Calculated properties

Within ωB97X-D3(BJ), an intermediate of the gas-phase ligand exchange CuCl + AlH3 → CuH + AlH2Cl (singlet, with both the old and the new bonds, off the path) is found to have a copper–chlorine distance for the bond that the reaction cleaves of 2.25 Å, a Mayer bond index of the Cu-Cl bond that the reaction cleaves of 0.53, an aluminum–hydrogen distance for the bond that the reaction cleaves of 1.82 Å, a Mayer bond index of the Al-H bond that the reaction cleaves of 0.47, a r_Cu–H (bond formed during the reaction) of 1.61 Å and a Mayer bond order for the copper–hydrogen bond established in the course of the reaction of 0.51. Within ωB97X-D3(BJ), gaseous CuCl(py) (name: chloro(pyridine)copper) is found to have a Cu-Cl internuclear distance of 2.092 Å, a Cu-N internuclear distance of 1.923 Å and an angle between the Cu–Cl and Cu–N bonds of 180 deg. the gas-phase ligand exchange CuCl + AlH(CH3)2 → CuH + Al(CH3)2Cl was studied in ωB97X-D3(BJ), where its Cu–Cl interatomic distance for the bond that reacts in the first reactant equals 2.08 Å, its first-reactant Mayer bond order for the Cu–Cl bond that undergoes reaction equals 0.94, its Hirshfeld charge q_Cu in reactant 1 equals 0.42 e, its separation between the Al and H atoms of the second reactant's reacting bond equals 1.59 Å, its Al–H Mayer bond order in the second reactant (reacting bond) equals 0.94 and its Hirshfeld charge of the aluminum atom in the second reactant equals 0.55 e.